First-principles data

Calculations on Si replacing Sc at the Σ11(113)[1-10] symmetric tilt GB of L1_2-Al3Sc (one solute atom per 1.11 nm²) with r²SCAN (remark: not checked against measurements) yield an E_seg,min (from a substitutional site in bulk Al3Sc, negative if bound) of -1.36 eV.